Formula & Space group & System & Method & Remark & Bulk modulus B [GPa] & observed \\
\hline
Cd3S2Se & P3m1 & at 3 GPa & vdW-DF & - & 63 & - \\
AuIn2 & P-3m1 & - & DFT (PBEsol) & - & 53 & - \\
B2CoMn & P21/m & - & MACE-MPA-0 (machine-learned potential) & not the ground state & 215 & - \\
Al2AsP & R3m & - & GFN1-xTB (tight binding) & - & 69 & - \\
CaIn & Pm-3m & - & DFT (PBE) & - & 33 & - \\
CoMnP2V2 & R3m & - & MACE-MPA-0 (machine-learned potential) & - & 215 & - \\
HgSO4 & Pmn21 & - & DFT (PBEsol) & - & 64 & - \\
Cd2HgSeTe2 & P3m1 & - & PET-OMat-S+D3(BJ) (machine-learned potential) & - & 42 & - \\
CuInSn2 & P-6m2 & - & MACE-MPA-0 (machine-learned potential) & - & 48 & - \\
Al4AsP3 & Amm2 & - & DFT (PBE) & - & 79 & - \\
AgC4Cs4Rh & P-3m1 & - & PET-OMat-S (machine-learned potential) & - & 28 & - \\
Nb3W & P4/mmm & - & PET-OMat-S (machine-learned potential) & - & 197 & - \\
In2GaAlP4 & P-4m2 & - & GFN1-xTB (tight binding) & - & 72 & - \\
F7FeLi4 & F-43m & - & DFT (PBE) & - & 55 & - \\
Co3Ni3PdZn & P4mm & - & MACE-MPA-0 (machine-learned potential) & - & 190 & - \\
C2Co6MgTi & P4/mmm & - & MACE-MPA-0 (machine-learned potential) & - & 193 & - \\
AlInNSb & P3m1 & - & PET-MAD-S 1.6 (machine-learned potential) & - & 71 & - \\
BrLi & F-43m & - & DFT (PBEsol) & - & 21 & BrLi (Fm-3m): bulk modulus = 24.7 GPa \\
As4Ga5Sb & I-4m2 & - & GFN1-xTB (tight binding) & - & 56 & - \\
GeO8W3 & Pmmm & - & PET-MAD-S 1.6 (machine-learned potential) & - & 267 & - \\
ZrGeO4 & P21 & - & rigid-ion Morse (force field) & doubtful: it relaxed to a cell whose proportions differ from the given one's by over 8% & 258 & ZrGeO4 (I41/a): bulk modulus = 238 GPa \\
F4LiSc & R-3m & - & SevenNet-0 (machine-learned potential) & - & 59 & - \\
BaPbO2 & R-3m & - & PBE+D3(BJ) & - & 42 & - \\
TiSi3Ge4 & P-43m & - & GFN1-xTB (tight binding) & - & 67 & - \\
NiW2 & Fm-3m & - & EAM (force field) & doubtful: the cell is unstable against strain in DFT & 194 & - \\
HfN2Zr & P4/mmm & - & PET-MAD-S 1.6 (machine-learned potential) & - & 218 & - \\
Heusler Co2MnSi & Fm-3m & same cell size and shape as Co2MnGa & MACE-MPA-0 (machine-learned potential) & - & 144 & - \\
α-Ti & P63/mmc & - & optB88-vdW & - & 116 & bulk modulus = 105.1 GPa (300 K) \\
SeTeZn2 & P3m1 & - & PET-OMat-S+D3(BJ) (machine-learned potential) & - & 54 & - \\
InGaS2 & R3m & - & PBE+D3(BJ) & - & 32 & - \\
IScSe2Sn & I-4m2 & - & PET-OMAD-S (machine-learned potential) & - & 40 & - \\
ZnCd3Se4 & P-43m & - & AM05 & - & 58 & - \\